{"compound": "S on an Al site at the Al-terminated θ-CuAl₂(001)/N-terminated WC-type TaN(0001) coincidence interface", "system": "1 solute per 1.08 nm², 3:15 surface unit cell match, twist angle 15°, TaN strain 0.1% and -3.7%", "method": "r2SCAN", "remark": "not checked against measurements; an idealized interface, with no sites tried inside the TaN; the fracture surfaces are metastable; may depend strongly on the coverage; the conductor would break within itself first", "free surface segregation energy, bulk CuAl₂ substitutional site → CuAl₂ fracture surface (negative when surface-bound) [eV]": -2.75}
{"compound": "Ag substituted at Cu sites of the θ-CuAl₂(001)/TiN(001) coincidence interface, Al-terminated on the θ-CuAl₂ side", "system": "1 solute per 0.72 nm², 1:4 surface unit cell match, twist angle 0°, TiN strain 0.3% and 0.3%", "method": "r2SCAN", "remark": "not checked against measurements; an idealized interface, with no sites tried inside the TiN", "FS segregation energy on the TiN side of the fracture with respect to substitutional solute in bulk CuAl₂ (negative favors segregation) [eV]": 1.81}
{"compound": "Ti substituting for Cu at the coincidence interface of Al-terminated θ-CuAl2(001) with Ti(0001)", "system": "one impurity atom per 1.08 nm², near-coincidence match of 3:15 surface cells, in-plane rotation 15°, misfit accommodated by straining the titanium 0.1% and -3.6%", "method": "r2SCAN", "remark": "not checked against measurements; an idealized interface, with no sites tried inside the Ti; the partner has distorted; the host has moments that may be an artifact; the interface was relaxed in a higher electronic state; may depend strongly on the coverage; the conductor would break within itself first; the fracture surfaces are metastable", "ΔE_seg (substitutional in bulk CuAl₂ → Ti fracture surface, negative means binding) [eV]": 0.12}